Simulation summary

Task: estimate the SevenNet-0 (machine-learned potential) result for a (110)-oriented surface of tetragonal MgSrBa$_{2}$ (P4/mmm, No. 123) (film thickness 9.2 Å).
Answer: surface formation energy 0.14 J/m²